Calculated properties

With HSE06, we obtain for the (001) surface of CuAlCOCl4 [P-1] (ending in Cl over Cl and CuAlCO, from the bulk band edges) an ionization potential (IP) of 8.60 eV.

With r2SCAN+rVV10, we obtain for the (010) surface of AlCrSe3 [Cmc21] (ending in Se over Se and Al, from the bulk band edges) an ionization potential (IP) of 6.02 eV.

Calculations on the (001) facet of ZnSn2O5 [#63] (terminated by O over SnO, from the bulk band edges) with r2SCAN yield an ionization potential (IP) of 6.72 eV.

With r2SCAN, we obtain for the (11-20) facet of Gd3CdAlS7 [#173] (terminated by Gd over GdS3, S, Gd and S, from the bulk band edges) an ionization potential (IP) of 4.86 eV.

With HSE06, we obtain for the (001) surface of CrTa2O6 [P42/mnm] (ending in half a plane of CrO2 over TaO2, from the bulk band edges) an ionization potential (IP) of 4.93 eV.

With HSE06, we obtain for the (20-1) facet of La2(SO4)3 [#15] (terminated by a half-occupied layer of O over O, La, O, O, S, O, SO2, O, S, O, O, La, O, 2 O and O, from the bulk band edges) an ionization potential (IP) of 8.96 eV.

With r2SCAN+rVV10, we obtain for the (0001) facet of TiS2 [#166] (terminated by S over Ti, from the bulk band edges) an ionization potential (IP) of 6.08 eV.

Calculations on the (101) facet of Pr3NS3 [#62] (terminated by a half-occupied layer of S over a half-occupied layer of S and Pr, from the bulk band edges) with HSE06 (remark: 4f levels left out) yield an ionization potential (IP) of 5.58 eV.

Calculations on the (001) facet of Ba7B4S13 [#15] (terminated by a half-occupied layer of S over S, from the bulk band edges) with HSE06 yield an ionization potential (IP) of 5.89 eV.

Calculations on the (110) surface of CaCu2O3 [Pmmn] (ending in half a plane of O over Cu, O and Ca, from the bulk band edges) with HSE06 yield an ionization potential (IP) of 6.47 eV.

With r2SCAN+rVV10, we obtain for the (110) facet of In2SeS2 [#109] (terminated by In over a half-occupied layer of S and Se, from the bulk band edges) an ionization potential (IP) of 6.06 eV.

Calculations on the (111) facet of B20 RuGe [#198] (terminated by 3 Ru over 3 Ge, from the bulk band edges) with r2SCAN yield an ionization potential (IP) of 4.57 eV.

Calculations on the (001) surface of KGdPdO3 [C2/m] (ending in K over O, from the bulk band edges) with HSE06 yield an ionization potential (IP) of 3.11 eV.

Calculations on the (221) facet of LaMgB3O7 [#67] (terminated by a half-occupied layer of O over B, from the bulk band edges) with r2SCAN yield an ionization potential (IP) of 7.27 eV.

With HSE06, we obtain for the (101) surface of Zr2Pt2GaBi [I-42d] (ending in Pt over ZrBi, from the bulk band edges) an ionization potential (IP) of 4.47 eV.

Calculations on the (100) facet of orthorhombic LaFeO3 [#62] (terminated by 2 O over La, from the bulk band edges) with r2SCAN+U yield an ionization potential (IP) of 5.88 eV.

Calculations on the (110) facet of Rb2PtI6 [#225] (terminated by 2 I over Rb2PtI2, from the bulk band edges) with r2SCAN+rVV10 yield an ionization potential (IP) of 5.99 eV.

Calculations on the (102) facet of KNbF6 [#132] (terminated by F over F and F, from the bulk band edges) with HSE06 yield an ionization potential (IP) of 11.18 eV.

With HSE06, we obtain for the (11-22) facet of BaPtTeO6 [#149] (terminated by O over 2 O, from the bulk band edges) an ionization potential (IP) of 7.01 eV.

Calculations on the (20-1) facet of PdSiS3 [#12] (terminated by S over Pd, from the bulk band edges) with HSE06 yield an ionization potential (IP) of 6.71 eV.

With r2SCAN, we obtain for the (100) facet of ZnBe3Te4 [#215] (terminated by a half-occupied layer of Be over 2 Te, from the bulk band edges) an ionization potential (IP) of 5.21 eV.

With r2SCAN, we obtain for the (100) facet of hashemite (BaCrO4) (terminated by BaO over O, from the bulk band edges) an ionization potential (IP) of 6.08 eV.

Calculations on the (10-11) facet of Mg2SeS [#166] (terminated by a half-occupied layer of S over Mg, from the bulk band edges) with HSE06 yield an ionization potential (IP) of 6.33 eV.

With r2SCAN, we obtain for the (010) facet of Hf3O3N2 [#8] (terminated by Hf3O3N2 over Hf3O3N2, from the bulk band edges) an ionization potential (IP) of 5.48 eV.

With HSE06, we obtain for the (11-2) facet of La2Si3O9 [#12] (terminated by O over O and 2 O, from the bulk band edges) an ionization potential (IP) of 8.02 eV.

With r2SCAN+U, we obtain for the (010) facet of Zn3V4(PO4)6 [#2] (terminated by O (out of VO3) over VO2 (out of VO3) and P, from the bulk band edges) an ionization potential (IP) of 6.20 eV.

With HSE06, we obtain for the (100) facet of CdZnS2 [#26] (terminated by CdS over ZnS, from the bulk band edges) an ionization potential (IP) of 6.43 eV.

With HSE06, we obtain for the (001) surface of Al2GeS [I-42d] (ending in half a plane of Al over GeS, from the bulk band edges) an ionization potential (IP) of 6.02 eV.

With r2SCAN, we obtain for the (10-10) facet of LaTiSbO6 [#163] (terminated by a half-occupied layer of La2O4 over TiSb, from the bulk band edges) an ionization potential (IP) of 6.90 eV.

Calculations on the (101) surface of HgZn2Te3 [Cc] (ending in Te over HgZn2Te, from the bulk band edges) with HSE06 yield an ionization potential (IP) of 5.48 eV.

Calculations on the (111) facet of Sr5Mo2N7 [#2] (terminated by Sr over Sr and N, from the bulk band edges) with r2SCAN (remark: The ionisation energy lies outside the usual range, so it may be wrong) yield an ionization potential (IP) of 1.61 eV.

Calculations on the (10-10) facet of barium tetragermanate-type BaSi4O9 [#150] (terminated by 2 O over O, from the bulk band edges) with HSE06 yield an ionization potential (IP) of 8.70 eV.